{"compound": "SiTe2", "space_group": "Ibam", "method": "optPBE-vdW", "energy of formation [eV per atom]": 0.00}
{"compound": "SrHgAsH", "space_group": "P3m1", "method": "revTPSS", "mean electron mass [electron masses]": 0.13}
{"compound": "orthorhombic Co4Pt", "space_group": "Immm", "system": "on the lattice of Co4Ni", "method": "GAM", "density of states within about 0.2 eV of the Fermi level [states/eV per atom]": 1.026, "spin polarisation near the Fermi level [%]": -73.89, "largest spin moment on one atom [μB]": 1.826}
{"compound": "tetragonal Al2SnTe", "space_group": "I-42d", "method": "r2SCAN", "remark": "without LO-TO splitting", "top optical phonon [cm⁻¹]": 341}
{"compound": "tetragonal ClLi2ORb", "space_group": "P4/mmm", "method": "HSE06", "calculated band gap [eV]": 3.53}
{"compound": "tetragonal Mg2O3Zn", "space_group": "I4/mmm", "system": "-0.8% uniaxial strain along [001]", "method": "PET-OMat-S+D3(BJ) (machine-learned potential)", "volume [Å³ per atom]": 9.5}
{"compound": "cubic CdF6Th", "space_group": "Fm-3m", "system": "on the lattice of CaThF6", "method": "HSE06", "lowest optical phonon at the zone centre (negative if imaginary) [cm⁻¹]": 51.54}
{"compound": "hexagonal GaN2SiTi4", "space_group": "P-6m2", "method": "HSE06", "density of states within about 0.2 eV of the Fermi level [states/eV per atom]": 0.373}
{"compound": "cubic C4Ti3V", "space_group": "Pm-3m", "method": "PET-OMAD-S (machine-learned potential)", "shear modulus (Hill average) [GPa]": 155.0, "Young's modulus (Hill average) [GPa]": 386.9, "highest zone-centre vibration of the computed cell [cm⁻¹]": 617.7, "energy of mixing from TiC and VC in the Fm-3m structure [meV/atom]": -6.771, "Poisson's ratio (Hill average)": 0.248, "longitudinal speed of sound in a polycrystal [km/s]": 9.386}
{"compound": "CdScSe2", "space_group": "R-3m", "method": "HSE06", "remark": "without LO-TO splitting", "top optical phonon [cm⁻¹]": 276}
{"compound": "trigonal BaGa2LuPd2", "space_group": "P-3m1", "method": "HSE06", "volume [Å³ per atom]": 23.2}
{"compound": "trigonal Ag2CaP2Sr", "space_group": "P-3m1", "method": "PET-OMAD-S (machine-learned potential)", "volume [Å³ per atom]": 21.3}
{"compound": "alpha-BLi3N2", "system": "at 10 GPa", "method": "HSE06", "calculated band gap [eV]": 4.91}
{"compound": "hexagonal LuZr3", "space_group": "P-6m2", "method": "mBEEF", "volume [Å³ per atom]": 24.3}
{"compound": "trigonal Al3Fe2", "space_group": "P-3m1", "system": "on the lattice of Fe2Ga3", "method": "LDA (VWN)", "calculated band gap [eV]": 0.00}
{"compound": "triclinic O5V2", "space_group": "P-1", "system": "-1% uniaxial strain along [100]", "method": "PET-OMat-S+D3(BJ) (machine-learned potential)", "lowest optical phonon at the zone centre (negative if imaginary) [cm⁻¹]": 74.95}
{"compound": "SrAuZn3", "space_group": "I4mm", "method": "PET-OMAD-S (machine-learned potential)", "remark": "without LO-TO splitting", "top optical phonon [cm⁻¹]": 170}
{"compound": "rhombohedral BeHg3S3Te", "space_group": "R3m", "system": "-1.6% uniaxial strain along [1-100]", "method": "MACE-MPA-0 (machine-learned potential)", "energy relative to the unstrained cell [meV/atom]": 0.910, "uniaxial stress, positive in tension [GPa]": -0.696}
{"compound": "NbRuBi", "space_group": "F-43m", "method": "PBEsol", "hole mass (harmonic mean over directions) [m_e]": 0.654, "shear modulus (Hill average) [GPa]": 51.18, "Young's modulus (Hill average) [GPa]": 139.3, "elastic constant C11 [GPa]": 252.8, "elastic constant C12 [GPa]": 123.7}
{"compound": "In2Al3GaP6", "space_group": "P1", "method": "r2SCAN+D3(BJ)-ATM", "remark": "doubtful: it includes the strain energy of another functional's geometry", "energy of mixing from InAl2P3 and InGa2P3 in the Cc structure [meV/atom]": 0.795}
{"compound": "tetragonal FeY3Zn2", "space_group": "P4/mmm", "method": "PBEsol", "elastic constant C13 [GPa]": 51.10, "elastic constant C33 [GPa]": 94.24, "elastic constant C44 [GPa]": 34.92, "largest spin moment on one atom [μB]": 1.573, "Poisson's ratio (Hill average)": 0.300, "longitudinal speed of sound in a polycrystal [km/s]": 4.154}
{"compound": "rhombohedral IrNaS2", "space_group": "R3m", "method": "WC", "hole mass (harmonic mean over directions) [m_e]": 0.971}
{"compound": "In4NAs3", "space_group": "Pmm2", "method": "vdW-DF-cx", "density of states within about 0.4 eV of the Fermi level [states/eV per atom]": 0.075}
{"compound": "trigonal AsBr6MgRb", "space_group": "P312", "method": "HSE06", "density [g/cm³]": 3.425, "mean distance to the nearest neighbour [Å]": 2.750, "lattice constant a [Å]": 6.906, "lattice constant c [Å]": 7.795, "mean distance from Br to its 2 nearest neighbours [Å]": 2.666}
{"compound": "Sr2IrPtIn4", "space_group": "Amm2", "method": "HSE06", "energy of formation [eV per atom]": -0.63}
{"compound": "In2B4P3Sb3", "space_group": "P3m1", "method": "PBEsol", "remark": "without LO-TO splitting", "top optical phonon [cm⁻¹]": 723}
{"compound": "monoclinic NbO10V3", "space_group": "Pm", "method": "r2SCAN+D3(BJ)", "volume [Å³ per atom]": 11.6}
{"compound": "MgPb4Se5", "space_group": "R3m", "method": "PBEsol", "mean electron mass [electron masses]": 0.76}
{"compound": "Y3AlN", "space_group": "Pm-3m", "method": "PET-OMAD-S (machine-learned potential)", "energy of formation [eV per atom]": -1.02}
{"compound": "monoclinic AlGaS8W2", "space_group": "Cm", "method": "r2SCAN+SOC", "volume [Å³ per atom]": 19.2}
{"compound": "In4AlAsP4", "space_group": "R3m", "method": "PET-MAD-S 1.6+D3(BJ) (machine-learned potential)", "remark": "without LO-TO splitting", "top optical phonon [cm⁻¹]": 443}
{"compound": "tetragonal MnRu2Sn", "space_group": "P4/mmm", "method": "MACE-MPA-0 (machine-learned potential)", "volume [Å³ per atom]": 15.3}